Computed values

Compound	Symmetry	Method	Remark	Total energy with respect to the P6/mmm structure [meV per atom]
rhombohedral VSn	R-3m	PET-OMAD-S (machine-learned potential)	-	319.1
ScZn2	Cmmm	DFT-HSE06	doubtful: it includes the strain energy of another functional's geometry	1.36